Computed values

| Crystal | Symmetry | Theory | Remark | Mixing enthalpy with respect to Cm Cd₃In₂SiO₈ and Cm Mg₃In₂SiO₈ [meV/atom] |
|---|---|---|---|---|
| MgCd2In2SiO8 | Cm | rSCAN | doubtful: it includes the strain energy of another functional's geometry | 3.830 |